First-principles data

With transition-state theory on r²SCAN+rVV10, we obtain for the reaction Ga-O + H2 → Ga-H + H-O of one molecule with one Ga-O bond in InGaZnO4 (amorphous) (at one 1.86 Å bond picked as typical, with the attacked Ga bonded to 4 O, and the leaving O to 2 Ga, 1 Zn and 1 In at angles of 83°, 98° and 116° to the bond) (remark: not checked against measurements; a learned potential made the glass; other bonds change too; may be several orders of magnitude too high; the search is unsure in glasses with a metal; reducing the cations instead may be far more favourable; the attacked bond doesn't fully break; no tunnelling or back reaction) a log10 of the rate constant in s⁻¹ (once the molecule is beside the bond, 25 °C) of -5.7 and a log10 of the rate per bond in s⁻¹ (in equilibrium with the gas at 1 bar, 25 °C) of -29.8. Calculations on a Si-on-Zr substitution in baddeleyite (zirconium dioxide) (charge +1, spin 1/2, about C1 symmetry, nucleus: Si with 4 O at 1.62 to 1.70 Å, part of the defect, 3.35 Å from the atom with the most spin) with HSE06 (remark: the isotropic part lacks core polarization) yield an isotropic ²⁹Si hyperfine coupling a of 0.91 MHz and an axial ²⁹Si hyperfine coupling b (A∥ = a + 2b) of -0.40 MHz. Calculations on the elementary step IrCl3* + B* → IrCl2* + BCl* on Ir(111) with rev-vdW-DF2 (remark: this method missed its lab check) yield an activation barrier from the separately adsorbed reactants of 0.62 eV. Calculations on AlEt3 adsorbed on amorphous SiO2 with 4.1 Si-CH3 per nm² (coverage 0.69 per nm², reacted: split into AlC4H10 (on O) and C2H5 (on Si), 1 Al-C bond opened) with rev-vdW-DF2//r²SCAN+rVV10 (remark: not checked against measurements; one small patch, and a learned potential made the glass; counts from the monomer, though the vapour can be largely dimers; other products may be lower) yield a reactive adsorption energy from the gas (negative if exothermic) of -1.73 eV. With optB86b-vdW on r²SCAN geometries, we obtain for a Ni-on-N substitution in titanium mononitride (TiN) in Fm-3m (rich limits set by the pure elements or spontaneous vacancies, ignoring other compounds) (remark: not checked against measurements) a solution energy (Ti-rich, Ni from bulk Ni) of 2.39 eV and a solution energy (N-rich, Ni from bulk Ni) of 4.91 eV. Calculations on one Cd atom on free-standing monolayer h-BN with a six-atom hole (one ring) whose 6 rim atoms each carry one H with r²SCAN+rVV10 (remark: this method missed its lab check) yield a binding energy (at its deepest site, against the free atom, positive if bound) of 0.19 eV, an energy relative to the free atom (at the transition state for passing through) of 1.68 eV, an energy relative to bulk Cd (at its deepest site) of 1.13 eV, an energy relative to bulk Cd (at the transition state for passing through) of 3.01 eV, an energy relative to an adatom on the pristine sheet (at its deepest site) of -0.02 eV and an energy relative to an adatom on the pristine sheet (at the transition state for passing through) of 1.85 eV. Calculations on a Sr-on-Mo substitution in 2H-molybdenum disulphide in P63/mmc (with the pure elements as reservoirs) with r²SCAN+rVV10 with HSE06 band edges (remark: a lower state may be missing; not checked against measurements) yield a formation energy with Fermi level in mid gap of 4.40 eV and a most stable charge with Fermi level in mid gap of -1 e. Calculations on the reaction B2H6(g) → BH3* + BH3(g) (dissociative adsorption; one BH3 stays on the Ga atom) at the two atoms of one dimer (bare Si and bare Ga) on 2×1-reconstructed Si(001), otherwise H-terminated (2.36 nm² cell) with HSE06-D3(BJ)//r²SCAN+rVV10 with a CCSD(T) cluster correction (remark: not checked against measurements) yield an adsorption energy before reaction (negative if bound) of -0.38 eV and a reaction energy (from the separated reactants to the separated products) of 0.38 eV. With r²SCAN on HSE06 geometries, we obtain for a carbon divacancy in zinc-blende silicon carbide (3C polytype, charge +1, spin 1/2, about Cs symmetry, nucleus: C with 4 Si at 1.87 to 1.90 Å, 1.87 Å from the atom with the most spin, mean of 2 alike, the higher in isotropic coupling's size of 2 such) a net spin on the atom (in its Voronoi cell) of 0.057 electrons. Calculations on the reaction BuPO3H2 → O2P(OH)Bu* + H* (by O-H scission; BuPO3H2 = butylphosphonic acid) on amorphous Al2O3 surface with an OH density of 7.2 nm⁻² (1.11 nm² cell, gas at 10 Pa) with transition-state theory on ωB97M-V//r²SCAN+rVV10 (remark: r2SCAN+rVV10 missed its lab check on sticking probabilities; one patch of a glass that a learned potential made; other bonds change too; the slab has a lower form; with estimated vibrations) yield a log10 of the rate constant of the reaction from the adsorbed state in s⁻¹ (250 °C) of 7.6. Calculations on a Cl atom (bonded to B, and to Ru of the surface; one of 3 alike) of intact adsorbed BCl3 on adsorbate-free Ru(0001) (coverage 0.99 per nm²) with r²SCAN ΔSCF on r²SCAN+rVV10 geometries (remark: its lab check passed, but had no case like this; at best metastable, as a reacted form is lower) yield a core-level Cl 2p3/2 binding energy (from the Fermi level, calibrated to one measured line) of 199.29 eV. Calculations on the 180° domain wall on (21-30) in wurtzite Al0.833Ga0.167N (an IDB* with a kink every 2½ cells, whose step moves those kinks, one random arrangement of 216 sites) with PBEsol on r²SCAN+rVV10 geometries (remark: not checked against measurements) yield a wall energy of 305 mJ/m².